Formula  Space group  Case  Theory  Result
Co2NiCuAl4  Pmm2  Pd substituting for Co (site 2 of 2), 1 in 8  HSE12s  density of states N(E) averaged over approximately EF ± 0.4 eV 0.204 states/eV per atom
Nb2VB6  R-3m  -  DFT-PBEsol  density of states N(E) averaged over approximately EF ± 0.4 eV 0.409 states/eV per atom; ΔE_mix vs. P6/mmm VB2 and P6/mmm NbB2 26.04 meV/atom
Mo3ReS6Se2  No. 25  V_S^{0} defect (next to 2 Mo and 1 Re), 24-atom cell  r2SCAN+D3(BJ)  density of states N(E) averaged over approximately EF ± 0.4 eV 0.170 states/eV per atom
HfWTi2O8  No. 21  V_Ti^{0} defect, 36-atom cell  DFT-PBEsol  density of states N(E) averaged over approximately EF ± 0.4 eV 0.387 states/eV per atom; spin polarization near the Fermi level 9.37 %; net spin magnetization integrated over the cell 0.534 Bohr magnetons; highest spin moment of any atom 0.139 Bohr magnetons